Calculated properties

## zinc blende BP, interstitial Ta atom (Ta_i), q = +1
DFT-HSE06 results
remark: from a small supercell, whose images affect the defect strongly
4th to 6th shortest Ta–P interatomic distance: 2.50 angstrom
Ta–P stretching force constant for the 4th to 6th nearest P atoms: 10.0 eV/Å²